First-principles data

Within hybrid DFT (HSE06), Ag on Si's site in α-quartz SiO2 in P3221 (charge -2, spin 1/2, about C2 symmetry, nucleus: O with 1 Si at 1.55 Å and 1 Ag at 2.19 Å, 2.19 Å from the atom with the most spin, mean of 2 alike) is found to have a site-projected net spin of p character (PAW sphere) of 0.067 electrons. a Si dangling bond (backed by two Si and one O) with added SH near the interface of HfO2 on Si(001) (at a depth of 0.5 Å in Si, measured from interface 1 between its upper (001) face and HfO2) was studied in hybrid DFT (HSE06) (remark: one site in one model; the site was built around H, so may be tight; a lower structure may be missing; the passivant also bonds to other atoms; not checked against measurements), where its passivation reaction energy (negative if exothermic) exchanging atoms with orthorhombic S8 and H2 molecules (Fermi level at mid-gap of Si) equals -1.57 eV and its ΔE_rxn for passivation (H2S in, 1/2 H2 out, EF at Si midgap, neg. = exothermic) equals -1.14 eV. Zr5Sn3N in P63/mcm (r2SCAN structure) was studied in r²SCAN with spin–orbit coupling, where its resistivity–mean free path product for transport along a, constant-λ approximation equals 32.9 ×10⁻¹⁶ Ω m², its ρ₀λ product along c (constant mean free path approximation) equals 18.4 ×10⁻¹⁶ Ω m² and its resistivity scaling figure of merit ρλ (constant-λ approximation, from orientation-averaged σ) equals 26.1 ×10⁻¹⁶ Ω m². Within r²SCAN+rVV10, the reaction SiCl2(g) → SiCl2* (addition to dangling bonds; the Si atom bridges the two sites) at two neighbouring atoms of a step's edge (bare Si and bare Si) on Si(001)-(2×1):H surface with SB steps of the nonrebonded type, bare only at the reaction site (periodic surface cell, 4.73 nm²) (remark: this method missed its lab check on barriers; a spin crossing wasn't calculated; no saddle was found) is found to have a reaction barrier referenced to the starting point of the path of 0.00 eV. Within ωB97M-V/C-PCM//B3LYP-D4, HF + Si(OH)3(CH2SiH3) → SiH3(CH3) + SiF(OH)3 (in water) (undissociated solutes at 1 mol L⁻¹ in pure water, no explicit solvent molecules) (remark: checked against only a few measurements) is found to have a ΔG at 25 °C of -133.5 kJ mol⁻¹. Within r²SCAN+rVV10, a C atom (bonded to H and 2 C, and to Si of the surface; one of 2 alike) of intact adsorbed NiCp2 on bare NiSi(010), in the setting Pnma, whose b is the shortest axis (coverage 0.89 per nm²) (remark: the thin slab distorts; the surface is metastable, as it has a lower form; partly dissociated, with a bond stretched by over 18%) is found to have a bonded C–H distance of 1.09 Å, a shortest C–C bond of 1.52 Å, a longest C–C bond of 1.57 Å, an adsorbate–surface C–Si bond length of 1.94 Å and a perpendicular height above the outermost heavy atom of the adsorbate-free substrate of 1.8 Å. surface decomposition of CH2CHCHC* to CHCHCHC* + H* on the Si termination of NbSi2(10-12) was studied in harmonic transition-state theory on RPBE//rev-vdW-DF2, where its log₁₀ of the forward rate constant kf (s⁻¹) at 200 °C equals 6.6, its log₁₀ of the forward rate constant kf (s⁻¹) at 300 °C equals 7.8, its log₁₀ of the forward rate constant kf (s⁻¹) at 400 °C equals 8.6 and its log10(k_rev/s⁻¹) at 300 °C, per site at unit coverages equals 4.5. Within B2GP-PLYP-D3(BJ)//ωB97X-D3(BJ), the gas-phase dissociative ionization e⁻ + SiMe(NHMe) → Si(NHMe) + CH3⁺ + 2 e⁻ (remark: not checked against measurements) is found to have a 0 K thermochemical limit for the reaction of 12.80 eV. the gas-phase ion-pair formation e⁻ + RhCl(PF3) → Rh(PF3)⁺ + Cl⁻ + e⁻ was studied in r²SCAN-D4//ωB97X-D3(BJ) (remark: not checked against measurements; a ground state's spin is unsure), where its 0 K thermochemical limit for the reaction equals 7.59 eV. Si–C bond cleavage in Si(OH)3-CH2SiH3 (SiC or SiCO cluster model) via acid hydrolysis with H3O⁺ in water (1 further explicit water, etchant at 1 mol/L, an alternative to the lowest path found, direct path with no adduct) was studied in LC-ωPBE-D3(BJ)/SMD//B3LYP-D4 (remark: this method missed its lab check; with so few waters the separated reactants lie too high, so the etchant seems too reactive), where its Gibbs free energy barrier at 25 °C (largest rise from the reactants or any preceding minimum) equals 151.2 kJ mol⁻¹. H loss from SiH2* to give SiH* and H* on the Si-terminated (210) facet of HfSi (axis convention b < c < a) was studied in r²SCAN+rVV10//rev-vdW-DF2 (remark: not checked against measurements), where its ΔrE for separately adsorbed species equals 0.37 eV. Within r²SCAN-D4//ωB97X-D3(BJ), the gas-phase dissociation CF3NO → CF3N + O (parent molecule: trifluoronitrosomethane) (remark: not checked against measurements) is found to have a BDE(0 K) of 4.85 eV.